Calculated properties

According to PBEsol+D3, Al4Se3S (Cm) (remark: doubtful: it includes the strain energy of another functional's geometry) has an E_f of -0.72 eV/atom. According to PET-OMat-S (machine-learned potential), CoAu (R3̄m, #166) has an E_f of 0.31 eV/atom. At the GGA-PBEsol level, Ba₂Mn₃As₂O₂ (I4/mmm, #139) (remark: not the ground state) shows an E_f of -1.26 eV/atom. At the GGA-PBEsol level, Ba₃ZrTi₂O₉ (Amm2, #38) (remark: doubtful: it includes the strain energy of another functional's geometry) shows an E_f of -3.23 eV/atom. At the MACE-MPA-0 (machine-learned potential) level, TiSiO₄ (Pmn2₁, #31) shows an E_f of -2.93 eV/atom. At the SevenNet-l3i5 (machine-learned potential) level, CsCl-type RhMg shows an E_f of -0.48 eV/atom. According to LAK, WMo3STe7 (Pm) (remark: doubtful: it includes the strain energy of another functional's geometry) has an E_f of -0.19 eV/atom. According to r²SCAN, SrTaNO₂ (Pmm2, #25) (remark: doubtful: it includes the strain energy of another functional's geometry) has an E_f of -2.64 eV/atom. According to GGA-PBE, ZrSn2N4 (Pm) has an E_f of -0.22 eV/atom. At the GGA-PBEsol level, Ag₂GaAlS₄ (Aem2, #39) shows an E_f of -0.59 eV/atom. At the GGA-PBE level, CaFeIn₃Ge (Cmcm, #63) shows an E_f of -0.06 eV/atom. At the rVV10 level, TiFeI6 (R3) shows an E_f of -0.85 eV/atom. At the PET-OMat-S (machine-learned potential) level, RbAu₃NI (P3m1, #156) shows an E_f of 0.07 eV/atom. At the GGA-PBEsol level, Ru₂CoNi (R3̄m, #166) shows an E_f of 0.17 eV/atom. At the SevenNet-l3i5 (machine-learned potential) level, La₂PbSnO₆ (P4/mmm, #123) shows an E_f of -1.86 eV/atom. According to GGA-PBE, CsSnClI₂ (Pmmm, #47) has an E_f of -1.18 eV/atom.